trigonal Al₄O₃(BO₃)₂ (P-3c1) by r²SCAN -> calculated Eg 6.86 eV
Mn2GeO6 (P-421m) by r²SCAN -> net magnetization 0.00 μ_B/atom
trigonal Ni₂CoCl₆ (P-31m) by r2SCAN+U -> enthalpy of formation -1.05 eV/atom
hexagonal Be₃VN₃ (P-6m2) by r²SCAN -> enthalpy of formation -1.22 eV/atom
monoclinic Pb₃O₄ (C2/m) by r2SCAN+rVV10 -> density ρ 9.60 g/cc, atomisation energy per atom 4.13 eV/atom [experimental value: Pb3O4 (P42/mbc): density = 9.1 g/cm³ (298 K); Pb3O4 (tetragonal, P42/mbc): cohesive energy = 3.3927 eV per atom (0 K)]
MnFeCoAs (F-43m) by GGA-PBE -> maximum local magnetic moment 2.86 μ_B, Js 1.24 T, absolute value of the spin polarization at EF 100 %, energetic preference for ferromagnetism over the lowest-lying alternative ordering 111 meV per magnetic atom
monoclinic ordered AgTa₀.₅Nb₀.₅O₃ (P2₁/c) by HSE06 -> calculated Eg 2.93 eV
SrAs2O6 (P-31m) by r2SCAN+rVV10 -> volume 12.3 Å³/atom
rhombohedral Cs₂Sn₂Se₂S₃ (R3) by r2SCAN+rVV10 -> volume 35.1 Å³/atom
orthorhombic LiNpO₃ (Cmcm) by r²SCAN -> density ρ 8.24 g/cc, E_hull (compound itself excluded from the hull) 147 meV per atom, atomisation energy per atom 5.80 eV/atom
rhombohedral NaSrAgC₄ (R3m) by r²SCAN -> calculated direct gap Eg^dir 3.26 eV
tetragonal GdLuGa₂Al₄ (P4/mmm) by r²SCAN -> compression modulus 79 GPa